DFT-r2SCAN predicts that UCoGe (space group Pnma) has a Wulff shape elongation of 1.08, a Wulff shape flatness of 1.178, a surface area fraction of the dominant form on the equilibrium crystal shape of 42 %, a Wulff-averaged surface energy of 1.41 J m⁻², an E_f of a 5 nm nanoparticle of -0.206 eV per atom and a degree of sphericity of the equilibrium crystal habit of 0.94. r2SCAN+rVV10 gives In4Sb3Se (space group I-42m) (remark: with most of the surface rearranged) a Wulff shape elongation of 1.12, a Wulff shape flatness of 1, a surface area fraction of the dominant form on the equilibrium crystal shape of 38 %, a Wulff-averaged surface energy of 0.392 J m⁻², an E_f of a 5 nm nanoparticle of -0.106 eV per atom and a degree of sphericity of the equilibrium crystal habit of 0.96. DFT-r2SCAN predicts that FeCoSn4 (space group I422) has a Wulff shape elongation of 1, a Wulff shape flatness of 1.022, a surface area fraction of the dominant form on the equilibrium crystal shape of 37 %, a Wulff-averaged surface energy of 0.63 J m⁻², an E_f of a 5 nm nanoparticle of 0.236 eV per atom and a degree of sphericity of the equilibrium crystal habit of 0.94. r2SCAN+rVV10 gives In2SbSe (space group I4_1/amd) a Wulff shape elongation of 1, a Wulff shape flatness of 1.17, a surface area fraction of the dominant form on the equilibrium crystal shape of 32 %, a Wulff-averaged surface energy of 0.52 J m⁻², an E_f of a 5 nm nanoparticle of -0.257 eV per atom and a degree of sphericity of the equilibrium crystal habit of 0.90. DFT-r2SCAN predicts that NdHfIr (space group P4/nmm) has a Wulff shape elongation of 1, a Wulff shape flatness of 1.37, a surface area fraction of the dominant form on the equilibrium crystal shape of 29 %, a Wulff-averaged surface energy of 1.35 J m⁻², an E_f of a 5 nm nanoparticle of -0.514 eV per atom and a degree of sphericity of the equilibrium crystal habit of 0.93. DFT-r2SCAN gives GdNiO3 (space group Pnma) a Wulff shape elongation of 1.05, a Wulff shape flatness of 1, a surface area fraction of the dominant form on the equilibrium crystal shape of 62 %, a Wulff-averaged surface energy of 1.437 J m⁻², an E_f of a 5 nm nanoparticle of -2.337 eV per atom and a degree of sphericity of the equilibrium crystal habit of 0.93. DFT-r2SCAN gives HfNb2C3 (space group P-3m1) a Wulff shape elongation of 1, a Wulff shape flatness of 1, a surface area fraction of the dominant form on the equilibrium crystal shape of 100 %, a Wulff-averaged surface energy of 1.662 J m⁻², an E_f of a 5 nm nanoparticle of -0.623 eV per atom and a degree of sphericity of the equilibrium crystal habit of 0.81. DFT-r2SCAN predicts that Ba2In2Sb3 (space group C2/m) has a Wulff shape elongation of 1.02, a Wulff shape flatness of 1.136, a surface area fraction of the dominant form on the equilibrium crystal shape of 16 %, a Wulff-averaged surface energy of 0.38 J m⁻², an E_f of a 5 nm nanoparticle of -0.705 eV per atom and a degree of sphericity of the equilibrium crystal habit of 0.93. r2SCAN+rVV10 gives ordered SrGe0.5Si0.5As2 (space group I-4) a Wulff shape elongation of 1.01, a Wulff shape flatness of 1, a surface area fraction of the dominant form on the equilibrium crystal shape of 35 %, a Wulff-averaged surface energy of 0.73 J m⁻², an E_f of a 5 nm nanoparticle of -0.567 eV per atom and a degree of sphericity of the equilibrium crystal habit of 0.95. DFT-r2SCAN gives CaSn(BO3)2 (space group R-3) a Wulff shape elongation of 1, a Wulff shape flatness of 1.05, a surface area fraction of the dominant form on the equilibrium crystal shape of 49 %, a Wulff-averaged surface energy of 0.96 J m⁻², an E_f of a 5 nm nanoparticle of -2.545 eV per atom and a degree of sphericity of the equilibrium crystal habit of 0.911. DFT-r2SCAN gives YCoAl2 (space group Cmcm) a Wulff shape elongation of 1, a Wulff shape flatness of 1.23, a surface area fraction of the dominant form on the equilibrium crystal shape of 22 %, a Wulff-averaged surface energy of 1.558 J m⁻², an E_f of a 5 nm nanoparticle of -0.276 eV per atom and a degree of sphericity of the equilibrium crystal habit of 0.95. DFT-r2SCAN predicts that MgFeIr (space group Imma) has a Wulff shape elongation of 1.1, a Wulff shape flatness of 1.091, a surface area fraction of the dominant form on the equilibrium crystal shape of 26 %, a Wulff-averaged surface energy of 1.79 J m⁻², an E_f of a 5 nm nanoparticle of -0.020 eV per atom and a degree of sphericity of the equilibrium crystal habit of 0.96. DFT-r2SCAN predicts that V7Ga (space group I4/mmm) has a Wulff shape elongation of 1, a Wulff shape flatness of 1.08, a Wulff-averaged surface energy of 2.32 J m⁻², an E_f of a 5 nm nanoparticle of 0.142 eV per atom, a degree of sphericity of the equilibrium crystal habit of 0.96 and a relative area of the {001} form in the equilibrium morphology of 17.1 %. r2SCAN+rVV10 gives Rb2SiSeS2 (space group C2/m) a Wulff shape elongation of 1.27, a Wulff shape flatness of 1.142, a surface area fraction of the dominant form on the equilibrium crystal shape of 36 %, a Wulff-averaged surface energy of 0.27 J m⁻², an E_f of a 5 nm nanoparticle of -1.195 eV per atom and a degree of sphericity of the equilibrium crystal habit of 0.90. r2SCAN+rVV10 predicts that K3Cu3As2 (space group R-3m) has a Wulff shape elongation of 1, a Wulff shape flatness of 1.8, a surface area fraction of the dominant form on the equilibrium crystal shape of 41 %, a Wulff-averaged surface energy of 0.58 J m⁻² and an E_f of a 5 nm nanoparticle of -0.256 eV per atom. DFT-r2SCAN gives Ti2InN (space group P6_3/mmc) a Wulff shape elongation of 1.26, a Wulff shape flatness of 1, a surface area fraction of the dominant form on the equilibrium crystal shape of 43 %, a Wulff-averaged surface energy of 1.641 J m⁻², an E_f of a 5 nm nanoparticle of -1.020 eV per atom and a degree of sphericity of the equilibrium crystal habit of 0.92. DFT-r2SCAN predicts that TaNbSe (space group P4/nmm) has a Wulff shape elongation of 1, a Wulff shape flatness of 15.87, a surface area fraction of the dominant form on the equilibrium crystal shape of 89 % and a degree of sphericity of the equilibrium crystal habit of 0.34. r2SCAN+rVV10 predicts that Sc2Co (space group I4/mcm) (remark: with most of the surface rearranged) has a Wulff shape elongation of 1.3, a Wulff shape flatness of 1, a Wulff-averaged surface energy of 1.35 J m⁻² and an E_f of a 5 nm nanoparticle of 0.075 eV per atom. r2SCAN+rVV10 gives SmGa2 (space group P6/mmm) a Wulff shape elongation of 1, a Wulff shape flatness of 1.08, a Wulff-averaged surface energy of 1.37 J m⁻², an E_f of a 5 nm nanoparticle of -0.587 eV per atom and a degree of sphericity of the equilibrium crystal habit of 0.92. DFT-r2SCAN predicts that ZrNbNi6 (space group P-6m2) has a Wulff shape elongation of 1, a Wulff shape flatness of 1.01, a surface area fraction of the dominant form on the equilibrium crystal shape of 35 %, a Wulff-averaged surface energy of 2.37 J m⁻², an E_f of a 5 nm nanoparticle of -0.118 eV per atom and a degree of sphericity of the equilibrium crystal habit of 0.96. DFT-r2SCAN gives Hf7N8 (space group P-1) a Wulff shape elongation of 1.01, a Wulff shape flatness of 1.046, a surface area fraction of the dominant form on the equilibrium crystal shape of 31 %, a Wulff-averaged surface energy of 1.63 J m⁻², an E_f of a 5 nm nanoparticle of -1.728 eV per atom and a degree of sphericity of the equilibrium crystal habit of 0.83. DFT-r2SCAN gives Hf2SnC MAX phase a Wulff shape elongation of 1.17, a Wulff shape flatness of 1, a surface area fraction of the dominant form on the equilibrium crystal shape of 42 %, a Wulff-averaged surface energy of 1.82 J m⁻², an E_f of a 5 nm nanoparticle of -0.582 eV per atom and a degree of sphericity of the equilibrium crystal habit of 0.94. r2SCAN+rVV10 gives Sc5Ge2Se2 (space group Cmce) a Wulff shape elongation of 1, a Wulff shape flatness of 1.584, a surface area fraction of the dominant form on the equilibrium crystal shape of 37 %, a Wulff-averaged surface energy of 1.11 J m⁻², an E_f of a 5 nm nanoparticle of -1.125 eV per atom and a degree of sphericity of the equilibrium crystal habit of 0.90. r2SCAN+rVV10 predicts that Ga2SbAs (space group I-42d) has a Wulff shape elongation of 1.03, a Wulff shape flatness of 1, a surface area fraction of the dominant form on the equilibrium crystal shape of 53 %, a Wulff-averaged surface energy of 0.774 J m⁻², an E_f of a 5 nm nanoparticle of -0.151 eV per atom and a degree of sphericity of the equilibrium crystal habit of 0.94. r2SCAN+rVV10 predicts that Tl3AgTe2 (space group P2_1/c) has a Wulff shape elongation of 1.06, a Wulff shape flatness of 1.185, a surface area fraction of the dominant form on the equilibrium crystal shape of 35 %, a Wulff-averaged surface energy of 0.36 J m⁻², an E_f of a 5 nm nanoparticle of -0.205 eV per atom and a degree of sphericity of the equilibrium crystal habit of 0.93. DFT-r2SCAN gives HfAg (space group P4/nmm) a Wulff shape elongation of 1, a Wulff shape flatness of 1.31, a surface area fraction of the dominant form on the equilibrium crystal shape of 20 %, a Wulff-averaged surface energy of 1.70 J m⁻², an E_f of a 5 nm nanoparticle of 0.150 eV per atom and a degree of sphericity of the equilibrium crystal habit of 0.95. DFT-r2SCAN predicts that Sc3RhC4 (space group C2/m) has a Wulff shape elongation of 1.02, a Wulff shape flatness of 1.26, a surface area fraction of the dominant form on the equilibrium crystal shape of 43 %, a Wulff-averaged surface energy of 1.641 J m⁻², an E_f of a 5 nm nanoparticle of -0.457 eV per atom and a degree of sphericity of the equilibrium crystal habit of 0.88. DFT-r2SCAN predicts that Zr3Al (space group Pm-3m) has a Wulff shape elongation of 1, a Wulff shape flatness of 1, a surface area fraction of the dominant form on the equilibrium crystal shape of 30 %, a Wulff-averaged surface energy of 1.862 J m⁻², an E_f of a 5 nm nanoparticle of -0.007 eV per atom and a degree of sphericity of the equilibrium crystal habit of 0.97. DFT-r2SCAN gives Li2VSiO5 (space group P4/nmm) a Wulff shape elongation of 1, a Wulff shape flatness of 1.85, a Wulff-averaged surface energy of 0.99 J m⁻², an E_f of a 5 nm nanoparticle of -2.638 eV per atom and a degree of sphericity of the equilibrium crystal habit of 0.83. r2SCAN+rVV10 predicts that layered perovskite K2SrTa2O7 has a Wulff shape elongation of 1, a Wulff shape flatness of 2.99, a surface area fraction of the dominant form on the equilibrium crystal shape of 62 %, a Wulff-averaged surface energy of 0.66 J m⁻², an E_f of a 5 nm nanoparticle of -2.967 eV per atom and a degree of sphericity of the equilibrium crystal habit of 0.73. r2SCAN+rVV10 predicts that La3CoSn7 (space group Amm2) has a Wulff shape elongation of 1.03, a Wulff shape flatness of 1.058, a surface area fraction of the dominant form on the equilibrium crystal shape of 27 %, a Wulff-averaged surface energy of 0.99 J m⁻², an E_f of a 5 nm nanoparticle of -0.435 eV per atom and a degree of sphericity of the equilibrium crystal habit of 0.95. DFT-r2SCAN gives CeRuPN (space group P4/nmm) a Wulff shape elongation of 1, a Wulff shape flatness of 1.61, a surface area fraction of the dominant form on the equilibrium crystal shape of 38 %, a Wulff-averaged surface energy of 1.41 J m⁻², an E_f of a 5 nm nanoparticle of -1.147 eV per atom and a degree of sphericity of the equilibrium crystal habit of 0.91.